DFT results

Calculations on Al substituting for Zn (site 1 of 2) in Au10Zn2Bi (space group P-1) (1 in 4) with PET-OMAD-S (machine-learned potential) yield a ΔE_sub of -0.53 eV. With hybrid DFT (HSE06), we obtain for Bi-site Sn in GdBiO4 (space group C2/c, monoclinic) (1 in every 4 substituted) a ΔE_sub of -0.53 eV.